With DFT-r2SCAN, we obtain for GaHfSc2 in P4/mmm a states at the Fermi level per eV per atom of its element (Sc 3d) of 0.93, a states at the Fermi level per eV per atom of its element (Hf 5d) of 0.98, a states at the Fermi level per eV per atom of its element (Ga 4s) of 0.023 and a states at the Fermi level per eV per atom of its element (Ga 4p) of 0.29.
With r²SCAN+U, we obtain for K2FeO4 in Pnma a hole mass (along b) of 5.2 m_e and a hole mass (along c) of 27 m_e.
With DFT-r2SCAN, we obtain for RhMn4Nb in F-43m a magnetic moment of 0.00 μB/atom.
With DFT-r2SCAN, we obtain for Hf4C2BiAs in P-6m2 a nearest neighbours (Hf–C) of 2.29 Å, a nearest neighbours (Hf–As) of 2.72 Å and a nearest neighbours (Hf–Bi) of 3.12 Å.